Calculated properties

Q: What does DFT-HSE06 give for arsenic substituting for selenium in MgZnSe₂ (P-4m2) (alloy with an ordered atomic arrangement)?
A: The distance from the As atom to its nearest neighbour, Se (charge +4) is 2.38 Å, the displacement of the As atom from the lattice site (charge +4) is 1.87 Å, the distance from the As atom to its nearest neighbour, Se (charge +3) is 2.44 Å, the displacement of the As atom from the lattice site (charge +3) is 1.60 Å, the distance from the As atom to its nearest neighbour, Zn (charge +1) is 2.46 Å and the displacement of the As atom from the lattice site (charge +1) is 0.63 Å.

Task: estimate the DD-RSH-CAM result for arsenic substituting for sulfur in Ge₄SeS₃ (P-1) (ordered-alloy cell, site 2i, Ge coordination number 3, mean interatomic distance to these Ge atoms 2.44 Å) (remark: this charge state isn't settled).
Answer: distance from the As atom to its nearest neighbour, Se (charge +2) 2.46 Å and displacement of the As atom from the lattice site (charge +2) 0.76 Å